Simulation summary

non-crystalline In–Ga–Zn oxide with [In]:[Ga]:[Zn] = 2:1:2, O atom (bonded to 4 In at 2.05 to 2.20 Å), quenched structure 7, no defects
functional: HSE06 on r2SCAN geometries
remark: such values missed their lab check; a learned potential made the glass
NQCC C_Q for ¹⁷O: -2.47 MHz

bixbyite indium sesquioxide (space group No. 206), P_i, [defect] = 1×10²⁰ cm⁻³, q = +5, ignoring scattering from mobile carriers
functional: HSE06 (partly with r2SCAN force constants) + T-matrix and Boltzmann transport
remark: the same calculation in r2SCAN missed its lab check on dopants that give free carriers; the defect's scattering is probably a little low; rough, as an atom is too loosely held to be harmonic
phonon thermal conductivity at 300 K including only the defect's force-constant perturbation and not its mass: 5.34 W m-1 K-1

amorphous indium-gallium oxide (1:1 In:Ga), O atom (bonded to 2 In and 1 Ga at 1.88 to 2.17 Å), quenched structure 8, no defects
functional: HSE06 on r2SCAN geometries
remark: such values missed their lab check; a learned potential made the glass
NQCC C_Q for ¹⁷O: 5.90 MHz

reaction TiCl4* → TiCl3* + Cl* on Al-terminated γ-TiAl(110) precovered with 17.5 Al per nm², in-plane cell area 1.37 nm²
functional: rev-vdW-DF2
remark: this method missed its lab check on clean surfaces' barriers; DFT didn't follow the whole path
ETS − EIS, with the adsorbed reactant as initial state: 0.21 eV
apparent activation barrier, referenced to the gas-phase reactant: -0.65 eV
change in transition-state energy from the clean surface, with both energies relative to the gas: 1.22 eV

wurtzite GaN (space group P63mc), Fe on Ga's site next to Ge on Ga's site, charge +1, spin 5/2, about Cs symmetry, nucleus: Ga with 4 N at 1.94 to 1.95 Å, 3.18 Å from the atom with the most spin, mean of 2 alike
functional: r2SCAN on HSE06 geometries
Voronoi spin population of the atom: 0.010 electrons

cubic gallium(III) phosphide, nearest-neighbor O_P–H_i pair, charge +1, spin 1/2, about Cs symmetry, nucleus: P with 4 Ga at 2.33 to 2.36 Å, 2.33 Å from the atom with the most spin, mean of 2 alike
functional: r2SCAN on HSE06 geometries
remark: this charge is never the stable one; the isotropic part lacks core polarization
A_iso(³¹P): 56.6 MHz
axial hyperfine parameter b of phosphorus-31 (with A∥ = a + 2b): 15.7 MHz

c-silicon, Al_i, defect charge +2, spin magnetic moment 1 μB
functional: DFT (r2SCAN)
on-site IFC of Al (isotropic): 7.6 eV/Å²

Al(CH3O)(CH3)2 + CH3OH → Al(CH3O)2(CH3) + CH4 (gas-phase protonolysis)
functional: transition-state theory with Eckart tunneling on PBE0-D3(BJ)//ωB97X-D3(BJ)
remark: the same calculation in ωB97M-V missed its lab check on rates; overstated, as the saddle lies below the reactants
log10 rate constant (cm3 molecule-1 s-1, 100 °C, high-P limit): -11.9
log10 rate constant (cm3 molecule-1 s-1, 200 °C, high-P limit): -12.5
log10 rate constant (cm3 molecule-1 s-1, 300 °C, high-P limit): -12.8
log10 rate constant (cm3 molecule-1 s-1, 400 °C, high-P limit): -13.0

rutile germanium oxide (space group No. 136), Co_Ge, total magnetization (μB): 1 for q = 0, 0 for q = -1
functional: hybrid DFT (HSE06)
remark: such values missed their lab check
Franck–Condon relaxation energy in charge state 0 after a vertical transition from charge state -1: 0.71 eV
Huang–Rhys factor on the q = 0 potential energy surface, starting from the q = -1 structure: 9.4
effective vibrational energy ħΩ of the charge 0 state along the 0/-1 configuration coordinate: 66 meV
Franck–Condon relaxation energy in charge state -1 after a vertical transition from charge state 0: 0.72 eV
Huang–Rhys factor on the q = -1 potential energy surface, starting from the q = 0 structure: 9.4
effective vibrational energy ħΩ of the charge -1 state along the 0/-1 configuration coordinate: 68 meV

single F atom on a freestanding 1H-WSe2 monolayer with one Se vacancy in the top surface
functional: transition-state theory on RPBE-D3(0) on r2SCAN+rVV10 geometries
remark: not checked against measurements; bonds of the sheet break open; the atom probably desorbs more easily than it passes; rough, by a factor of ten or more; no tunnelling
log10 of the escape rate through the sheet in s⁻¹ from where it lands coming from above, T = 25 °C: -68.9
log10 of the escape rate through the sheet in s⁻¹ from where it lands coming from above, T = 400 °C: -23.4

GaAl3P4 (space group No. 215), Ag_Ga, alloy with an ordered atomic arrangement
functional: DD-RSH-CAM
zero-phonon line for electron capture in charge state -1: 1.16 eV
reorganization energy for electron capture by the q = -1 defect: 0.17 eV
mean energy of the phonons coupled to electron capture by a center of charge -1: 39 meV
lower bound on the HR factor for electron capture at charge -1: 4.3
classical energy barrier to non-radiative electron capture by the defect in charge state -1: 1.46 eV
luminescence band maximum for radiative capture of an electron by the defect with charge -1: 0.99 eV

the gas-phase oxidative addition MoBr4 + CH3CH2I → Mo(C2H5)Br4I
functional: PW6B95-D3(BJ)//ωB97X-D3(BJ) (ωB97X-V for some structures)
remark: the same calculation in ωB97M-V missed its lab check on activation energies; spin-contaminated; backside and radical paths weren't searched
activation enthalpy at 298 K relative to the separated reactants on the singlet surface: 134.5 kJ mol⁻¹